First-principles data

UScSr2S6 (P21/c) by DFT-r2SCAN -> per-atom electron population of the occupied Sc(3d) states 1.6, per-atom electron population of the occupied U(6d) states 2.7, per-atom electron population of the occupied U(5f) states 2.8, occupied U 5f band centre relative to the VBM -0.90 eV, per-atom electron population of the occupied S(3p) states 4.8, occupied S 3p band centre relative to the VBM -1.93 eV
Ga2S3 (Cmc21) by r2SCAN+rVV10 -> m*e (∥ layers) 0.53 mₑ, n-type DOS effective mass 1.1 mₑ, CB effective density of states at 300 K 2.8e+19 cm^-3, energy separation between the two lowest conduction bands 0.59 eV, hole mass 1.0 mₑ, in-plane hole effective mass 1.6 mₑ
BaAg2SiTe4 (I222) by r2SCAN+rVV10 -> EFG Vzz (Ag) -12.1 ×10²¹ V/m², η of the EFG at Ag 0.34, EFG Vzz (Ba) -2.21 ×10²¹ V/m², η of the EFG at Ba 0.17, unsigned quadrupole coupling constant (QCC) of Ba 12.6 MHz, position of the highest-frequency peak in the barium NQR spectrum 6.33 MHz
NaSeF5 (Pnma) by r2SCAN with spin–orbit coupling -> valence-band spin-splitting energy 0.00 meV, VB spin-splitting coefficient α 0.00 eV Å, magnitude of the conduction-band spin splitting 0.00 meV, spin-splitting coefficient αCB 0.00 eV Å